Relaxed structures from a DFT study of interstitial Li at the Ga core of the 90° Shockley partial in GaP (F-43m)

They can include metastable forms and reference structures, such as a clean host or a free molecule. Learned potentials proposed many of the starting structures, and made any amorphous part.

The defect in the dipole's cell (Ga288LiP288, net moment 1 μB), relaxed in r2SCAN:
577
Lattice="18.8726 -18.9398 0.0166 21.1277 18.9398 -0.0294 0 0 15.4207" pbc="T T T"
P 19.644 -16.174 0.027
Ga 21.843 -15.372 0.027
P 15.072 -13.012 0.02
P 21.75 -13.011 0.015
Ga 17.303 -12.221 0.019
Ga 23.944 -12.186 0.007
P 10.558 -9.856 0.024
P 17.276 -9.855 0.012
Ga 12.802 -9.055 0.006
Ga 19.506 -9.07 0.009
P 19.545 -6.706 0.005
Ga 28.378 -5.962 0.011
Ga 8.262 -5.88 0.019
Ga 15.102 -5.902 0.002
Ga 21.774 -5.915 -0.001
P 28.441 -3.596 0
P 34.83 -3.641 -0.004
P 8.173 -3.518 0.016
P 15.232 -3.54 -0.001
Ga 3.654 -2.756 0.026
Ga 17.501 -2.754 -0.001
P 17.834 -0.404 -0.002
Ga 1.07 0.403 0.049
P 34.083 2.713 0.015
P 20.34 2.763 -0.008
Ga 16.009 3.612 -0.004
Ga 36.306 3.562 0.003
P 22.686 5.924 -0.005
P 29.434 5.862 0.027
P 16.076 5.953 0.001
Ga 18.282 6.727 -0.005
Ga 24.927 6.702 -0.001
Ga 31.679 6.687 0.003
P 18.295 9.079 0.001
P 24.957 9.07 -0.001
Ga 13.878 9.818 0.019
Ga 20.506 9.868 -0.004
Ga 27.192 9.861 0.009
P 20.464 12.227 -0.003
P 27.164 12.233 -0.004
Ga 16.047 12.953 -0.006
Ga 22.678 13.017 -0.005
P 22.569 15.377 -0.008
Ga 18.121 16.152 -0.009
P 3.311 -0.401 0.092
Ga 7.594 0.4 0.068
Ga 29.426 3.469 0.069
P 13.85 12.162 0.057
Ga 30.665 -2.891 0.198
Ga 13.393 0.59 0.232
P 31.267 -0.599 0.718
Ga 11.166 0.587 1.292
P 33.316 -0.595 1.663
P 11.773 -3.428 1.794
P 27.691 -0.463 1.833
Ga 23.413 0.405 1.845
P 10.556 2.829 1.826
P 18.427 -13.012 1.944
P 25.043 -12.981 1.918
Ga 13.911 -12.256 1.948
Ga 20.643 -12.223 1.94
P 13.909 -9.867 1.939
P 20.612 -9.863 1.934
P 27.22 -9.865 1.912
Ga 16.153 -9.07 1.941
Ga 22.826 -9.069 1.931
Ga 29.44 -9.141 1.923
P 29.43 -6.809 1.926
P 16.195 -6.696 1.942
P 22.856 -6.712 1.925
P 9.45 -6.631 1.94
Ga 18.443 -5.914 1.934
Ga 25.074 -5.939 1.919
Ga 11.709 -5.818 1.878
P 25.165 -3.577 1.909
P 18.572 -3.549 1.935
Ga 33.747 -2.917 1.937
Ga 27.38 -2.824 1.917
Ga 14.127 -2.696 1.904
Ga 20.821 -2.748 1.918
P 21.147 -0.394 1.899
Ga 16.838 0.401 1.949
Ga 37.749 0.408 1.922
P 4.074 2.764 1.933
P 17.046 2.764 1.923
P 23.702 2.758 1.902
Ga 32.837 3.428 1.936
Ga 25.985 3.518 1.908
Ga 6.24 3.614 1.899
Ga 19.262 3.561 1.923
Ga 12.719 3.674 1.895
P 32.792 5.836 1.924
P 19.362 5.922 1.924
P 26.058 5.894 1.919
P 12.767 5.998 1.921
Ga 8.37 6.738 1.873
Ga 14.983 6.721 1.929
Ga 21.584 6.717 1.924
P 14.985 9.061 1.943
P 21.614 9.08 1.926
P 28.335 9.065 1.936
Ga 17.187 9.852 1.931
Ga 23.84 9.87 1.926
P 17.144 12.204 1.934
P 23.811 12.237 1.925
Ga 19.342 13.004 1.925
Ga 26.038 13.041 1.928
P 19.228 15.362 1.92
Ga 21.42 16.168 1.916
P 21.106 18.529 1.925
P 16.322 -16.171 1.952
Ga 18.537 -15.37 1.953
Ga 9.44 -9.03 1.954
Ga 31.627 -6.057 2.028
P 4.824 -3.532 1.958
Ga 7.054 -2.688 1.986
P 14.64 -0.382 1.974
Ga 4.453 0.41 1.998
P 30.487 2.652 2.05
Ga 28.314 6.672 1.958
P 31.584 -3.722 2.148
P 6.739 -0.332 2.114
Ga 29.848 0.356 2.326
P 11.316 -0.349 3.529
Ga 26.603 0.375 3.728
Ga 26.116 -9.115 3.844
P 26.114 -6.777 3.847
P 12.814 -6.633 3.837
P 28.323 -3.774 3.831
P 21.89 -3.557 3.842
Ga 24.115 -2.769 3.833
Ga 10.752 -2.643 3.771
P 24.392 -0.411 3.808
P 36.589 -0.415 3.786
Ga 34.286 0.377 3.763
P 34.046 2.733 3.848
P 13.749 2.768 3.81
P 20.354 2.763 3.844
P 7.285 2.887 3.846
Ga 36.292 3.547 3.839
Ga 15.958 3.551 3.845
Ga 22.598 3.557 3.836
Ga 9.483 3.656 3.772
P 22.7 5.924 3.844
P 9.47 5.992 3.795
Ga 11.675 6.746 3.845
Ga 24.942 6.71 3.846
P 24.978 9.086 3.848
P 27.219 12.287 3.849
Ga 22.665 13.009 3.849
P 22.548 15.369 3.845
Ga 18.11 16.169 3.84
P 19.647 -16.176 3.878
Ga 21.849 -15.376 3.876
P 15.065 -13.026 3.871
P 21.743 -13.021 3.867
Ga 17.298 -12.232 3.869
Ga 23.946 -12.228 3.858
P 10.559 -9.867 3.876
P 17.276 -9.866 3.864
P 23.907 -9.878 3.856
Ga 19.505 -9.077 3.86
Ga 12.792 -9.03 3.859
P 19.546 -6.714 3.856
Ga 28.334 -6.093 3.852
Ga 15.082 -5.876 3.867
Ga 21.771 -5.918 3.85
Ga 8.335 -5.778 3.874
P 34.823 -3.611 3.891
P 15.182 -3.504 3.872
P 8.358 -3.362 3.878
Ga 3.627 -2.766 3.871
Ga 17.476 -2.738 3.861
P 3.296 -0.406 3.874
P 17.836 -0.391 3.905
Ga 1.064 0.402 3.86
Ga 13.53 0.393 3.879
Ga 20.092 0.406 3.857
P 27.077 2.709 3.859
P 16.048 5.91 3.855
P 29.426 5.859 3.91
Ga 18.26 6.701 3.852
Ga 31.679 6.672 3.86
P 11.665 9.077 3.851
P 18.282 9.059 3.856
Ga 13.886 9.806 3.878
Ga 20.494 9.857 3.853
Ga 27.218 9.896 3.858
P 13.864 12.138 3.917
P 20.452 12.218 3.853
Ga 16.041 12.972 3.868
Ga 29.404 3.468 3.97
Ga 30.442 -2.927 4.072
Ga 7.716 0.582 4.111
P 29.864 -0.617 4.564
Ga 9.936 0.589 5.16
P 27.806 -0.619 5.487
Ga 27.335 -2.926 5.743
P 33.391 -0.449 5.737
Ga 37.707 0.397 5.734
P 10.53 2.822 5.688
Ga 12.733 3.582 5.743
Ga 8.372 6.732 5.736
P 21.105 18.539 5.749
P 16.295 -16.178 5.8
Ga 18.517 -15.383 5.801
P 18.415 -13.021 5.799
P 25.039 -12.98 5.798
Ga 13.943 -12.221 5.799
Ga 20.633 -12.232 5.794
P 20.602 -9.871 5.79
P 27.219 -9.867 5.772
P 13.925 -9.845 5.783
Ga 16.166 -9.064 5.789
Ga 22.816 -9.081 5.781
Ga 29.434 -9.12 5.795
Ga 9.441 -9.039 5.804
P 29.423 -6.788 5.801
P 16.208 -6.697 5.78
P 22.84 -6.726 5.78
P 9.45 -6.639 5.799
Ga 25.057 -5.967 5.775
Ga 18.452 -5.915 5.783
Ga 11.707 -5.827 5.783
P 4.798 -3.56 5.79
P 18.584 -3.554 5.775
P 25.124 -3.614 5.767
P 11.765 -3.43 5.777
Ga 20.83 -2.753 5.773
Ga 33.706 -2.809 5.805
Ga 7.014 -2.71 5.781
Ga 14.092 -2.681 5.822
P 21.158 -0.401 5.778
Ga 4.285 0.403 5.828
Ga 16.703 0.409 5.824
Ga 23.389 0.413 5.756
P 4.064 2.768 5.792
P 17.032 2.762 5.776
P 23.686 2.766 5.771
Ga 25.954 3.544 5.766
Ga 32.915 3.532 5.814
Ga 6.239 3.616 5.789
Ga 19.26 3.551 5.769
P 12.755 5.934 5.76
P 19.36 5.915 5.776
P 26.048 5.912 5.78
P 32.84 5.905 5.787
Ga 14.966 6.701 5.784
Ga 21.584 6.707 5.772
Ga 28.302 6.692 5.817
P 14.978 9.047 5.805
P 21.612 9.07 5.777
P 28.331 9.078 5.793
Ga 17.182 9.842 5.784
Ga 23.838 9.857 5.776
P 17.143 12.195 5.79
P 23.801 12.222 5.773
Ga 19.337 13.012 5.778
Ga 26.026 13.019 5.77
P 19.221 15.373 5.772
Ga 21.415 16.176 5.768
Ga 31.628 -6.04 5.853
P 31.584 -3.708 5.927
P 6.473 -0.393 5.86
P 14.407 -0.329 5.924
P 30.675 2.706 5.901
Ga 31.202 0.394 6.188
P 9.795 -0.375 7.422
Ga 10.411 -2.692 7.611
P 24.546 -0.411 7.62
Ga 26.859 0.376 7.563
Ga 9.499 3.634 7.625
P 19.634 -16.177 7.731
Ga 21.833 -15.374 7.725
P 15.069 -13.017 7.73
P 21.743 -13.015 7.722
Ga 17.299 -12.224 7.729
Ga 23.939 -12.194 7.713
P 10.56 -9.863 7.735
P 17.274 -9.857 7.722
P 23.913 -9.848 7.711
Ga 12.802 -9.058 7.715
Ga 19.504 -9.072 7.719
Ga 26.128 -9.085 7.699
P 12.845 -6.678 7.689
P 19.543 -6.707 7.715
P 26.141 -6.738 7.706
Ga 28.354 -5.987 7.722
Ga 8.263 -5.89 7.726
Ga 15.105 -5.905 7.711
Ga 21.772 -5.916 7.71
P 21.896 -3.551 7.705
P 28.394 -3.64 7.707
P 34.807 -3.616 7.725
P 8.172 -3.523 7.723
P 15.236 -3.543 7.702
Ga 3.641 -2.758 7.72
Ga 17.507 -2.755 7.707
Ga 24.127 -2.758 7.694
P 17.844 -0.405 7.705
P 36.712 -0.415 7.69
Ga 34.474 0.346 7.679
Ga 1.039 0.399 7.734
Ga 7.558 0.414 7.749
Ga 20.076 0.406 7.689
P 27.117 2.727 7.666
P 34.073 2.71 7.725
P 7.334 2.787 7.7
P 20.343 2.762 7.701
P 13.83 2.904 7.699
Ga 16.025 3.621 7.705
Ga 22.586 3.561 7.698
Ga 36.293 3.556 7.713
P 22.688 5.922 7.705
P 29.434 5.86 7.741
P 9.465 5.971 7.66
P 16.08 5.959 7.712
Ga 11.676 6.719 7.684
Ga 18.286 6.731 7.705
Ga 24.929 6.699 7.709
Ga 31.681 6.678 7.72
P 11.669 9.053 7.695
P 18.296 9.082 7.711
P 24.957 9.067 7.709
Ga 13.876 9.825 7.731
Ga 20.506 9.871 7.704
Ga 27.193 9.857 7.721
P 20.46 12.23 7.704
P 27.164 12.229 7.706
Ga 16.033 12.976 7.711
Ga 22.674 13.017 7.7
P 22.558 15.378 7.695
Ga 18.103 16.161 7.703
P 3.289 -0.404 7.778
Ga 29.426 3.465 7.787
P 13.843 12.168 7.772
Ga 30.59 -2.884 7.882
Ga 13.471 0.603 7.919
P 31.099 -0.639 8.292
Ga 11.263 0.64 8.952
P 11.788 -3.441 9.497
P 33.327 -0.508 9.526
P 10.564 2.84 9.537
P 25.04 -12.981 9.628
Ga 20.64 -12.225 9.649
P 13.91 -9.87 9.649
P 20.61 -9.865 9.644
P 27.219 -9.861 9.623
Ga 22.823 -9.072 9.641
Ga 29.441 -9.135 9.635
P 29.431 -6.804 9.637
P 22.851 -6.715 9.637
P 9.454 -6.634 9.647
Ga 18.444 -5.915 9.645
Ga 25.068 -5.943 9.631
Ga 11.716 -5.833 9.586
P 25.157 -3.583 9.626
P 18.574 -3.549 9.646
Ga 27.37 -2.829 9.63
Ga 14.144 -2.704 9.611
Ga 20.824 -2.748 9.63
P 27.669 -0.469 9.572
P 21.149 -0.395 9.612
Ga 23.417 0.402 9.559
Ga 37.755 0.403 9.627
P 4.063 2.776 9.64
P 17.052 2.765 9.633
P 23.704 2.757 9.614
Ga 25.987 3.515 9.62
Ga 6.233 3.616 9.605
Ga 19.268 3.562 9.633
Ga 12.729 3.688 9.604
P 32.795 5.826 9.64
P 19.364 5.922 9.633
P 26.059 5.892 9.63
P 12.769 6.009 9.631
Ga 8.368 6.743 9.583
Ga 14.986 6.728 9.639
Ga 21.585 6.717 9.633
P 21.613 9.08 9.634
P 28.336 9.062 9.649
Ga 17.187 9.858 9.639
Ga 23.839 9.869 9.635
P 17.143 12.209 9.64
P 23.806 12.235 9.632
Ga 19.34 13.009 9.633
Ga 26.034 13.028 9.636
P 19.227 15.364 9.625
Ga 21.417 16.169 9.622
P 21.112 18.53 9.627
P 16.317 -16.174 9.661
Ga 18.529 -15.373 9.661
P 18.425 -13.013 9.654
Ga 13.911 -12.26 9.66
Ga 16.154 -9.072 9.652
Ga 9.441 -9.036 9.665
P 16.197 -6.697 9.652
Ga 31.622 -6.019 9.737
P 4.792 -3.544 9.665
Ga 33.737 -2.814 9.661
Ga 7.003 -2.725 9.681
P 14.661 -0.388 9.681
Ga 4.387 0.426 9.696
Ga 16.859 0.403 9.658
Ga 32.85 3.41 9.662
Ga 28.316 6.667 9.673
P 14.985 9.068 9.654
P 31.58 -3.686 9.834
P 6.688 -0.334 9.816
P 30.497 2.633 9.757
Li 9.166 -0.748 10.032
Ga 29.85 0.331 9.997
P 11.351 -0.361 11.237
Ga 34.422 0.373 11.439
P 12.817 -6.637 11.549
P 28.331 -3.768 11.544
Ga 10.823 -2.687 11.507
P 24.384 -0.412 11.529
P 36.699 -0.409 11.549
Ga 26.591 0.378 11.452
P 13.752 2.779 11.52
Ga 22.599 3.558 11.546
Ga 9.483 3.664 11.485
P 9.47 5.998 11.504
P 19.643 -16.175 11.588
Ga 21.842 -15.371 11.592
P 15.074 -13.021 11.583
P 21.743 -13.017 11.578
Ga 17.303 -12.227 11.58
Ga 23.946 -12.226 11.569
P 10.56 -9.869 11.588
P 17.279 -9.862 11.575
P 23.908 -9.876 11.566
Ga 19.508 -9.075 11.572
Ga 26.117 -9.112 11.555
Ga 12.794 -9.034 11.569
P 26.117 -6.774 11.559
P 19.547 -6.713 11.568
Ga 28.337 -6.086 11.562
Ga 15.085 -5.878 11.578
Ga 21.771 -5.917 11.563
Ga 8.342 -5.777 11.577
P 21.89 -3.557 11.558
P 34.838 -3.604 11.58
P 15.186 -3.505 11.585
P 8.363 -3.339 11.578
Ga 3.62 -2.766 11.592
Ga 24.116 -2.77 11.55
Ga 17.48 -2.738 11.572
P 3.294 -0.406 11.591
P 17.836 -0.39 11.622
Ga 1.063 0.404 11.568
Ga 13.577 0.41 11.586
Ga 20.092 0.406 11.569
P 27.079 2.709 11.573
P 34.072 2.729 11.573
P 20.355 2.764 11.556
P 7.279 2.905 11.559
Ga 15.966 3.555 11.556
Ga 36.3 3.554 11.556
P 29.431 5.847 11.623
P 16.049 5.912 11.565
P 22.7 5.925 11.554
Ga 18.262 6.702 11.56
Ga 24.942 6.712 11.555
Ga 31.682 6.669 11.57
Ga 11.676 6.751 11.558
P 11.667 9.083 11.562
P 18.284 9.059 11.562
P 24.979 9.09 11.558
Ga 13.885 9.819 11.587
Ga 20.495 9.858 11.562
Ga 27.221 9.898 11.568
P 13.865 12.154 11.62
P 20.453 12.217 11.56
P 27.222 12.294 11.56
Ga 16.046 12.984 11.573
Ga 22.665 13.009 11.559
P 22.545 15.369 11.553
Ga 18.13 16.174 11.555
Ga 29.415 3.448 11.676
Ga 30.453 -2.917 11.77
Ga 7.669 0.616 11.864
P 29.893 -0.611 12.305
Ga 9.955 0.568 12.874
P 27.819 -0.606 13.201
P 33.467 -0.45 13.407
P 10.521 2.815 13.388
Ga 8.374 6.736 13.449
P 16.31 -16.175 13.518
Ga 18.527 -15.377 13.518
P 18.422 -13.015 13.511
P 25.04 -12.974 13.511
Ga 13.947 -12.217 13.508
Ga 20.639 -12.227 13.508
P 20.607 -9.867 13.502
P 27.223 -9.861 13.483
P 13.926 -9.842 13.495
Ga 16.167 -9.062 13.501
Ga 22.821 -9.076 13.493
Ga 29.438 -9.113 13.507
Ga 9.439 -9.034 13.511
P 29.433 -6.778 13.51
P 16.208 -6.695 13.493
P 22.847 -6.721 13.492
P 9.448 -6.631 13.509
Ga 25.064 -5.961 13.487
Ga 18.452 -5.914 13.494
Ga 11.71 -5.834 13.498
P 4.801 -3.555 13.502
P 18.581 -3.554 13.489
P 25.139 -3.609 13.483
P 11.776 -3.439 13.519
Ga 27.351 -2.911 13.454
Ga 20.827 -2.753 13.486
Ga 33.74 -2.815 13.496
Ga 7.017 -2.697 13.5
Ga 14.1 -2.677 13.535
P 21.15 -0.4 13.492
Ga 4.278 0.409 13.55
Ga 16.692 0.409 13.54
Ga 23.378 0.417 13.469
Ga 37.787 0.405 13.463
P 4.061 2.773 13.504
P 17.028 2.761 13.489
P 23.685 2.768 13.482
Ga 25.953 3.549 13.473
Ga 32.935 3.539 13.516
Ga 6.236 3.623 13.514
Ga 12.727 3.576 13.459
Ga 19.258 3.551 13.481
P 12.753 5.93 13.47
P 19.359 5.915 13.487
P 26.047 5.916 13.49
P 32.844 5.91 13.499
Ga 14.964 6.699 13.494
Ga 21.584 6.708 13.482
Ga 28.303 6.692 13.522
P 14.978 9.047 13.51
P 21.612 9.072 13.487
P 28.331 9.079 13.502
Ga 17.184 9.837 13.491
Ga 23.838 9.859 13.486
P 17.151 12.188 13.49
P 23.803 12.225 13.484
Ga 19.345 13.006 13.49
Ga 26.028 13.024 13.483
P 19.236 15.365 13.484
Ga 21.428 16.174 13.488
P 21.16 18.54 13.485
Ga 31.639 -6.031 13.562
P 31.608 -3.691 13.632
P 6.466 -0.384 13.597
P 14.39 -0.323 13.649
P 30.697 2.695 13.62
Ga 31.313 0.395 13.893
P 9.79 -0.377 15.082
Ga 10.397 -2.67 15.341
P 24.541 -0.407 15.328
Ga 26.85 0.384 15.261
Ga 34.537 0.365 15.306
Ga 9.495 3.627 15.337
P 23.922 -9.838 15.422
Ga 26.14 -9.072 15.41
P 12.843 -6.675 15.406
P 26.161 -6.719 15.416
P 21.897 -3.55 15.415
Ga 24.129 -2.755 15.402
P 36.749 -0.419 15.397
Ga 20.066 0.408 15.401
P 27.116 2.732 15.373
P 7.333 2.779 15.413
P 13.816 2.886 15.411
Ga 22.582 3.563 15.408
P 9.466 5.966 15.368
Ga 11.677 6.714 15.396
P 11.67 9.05 15.404
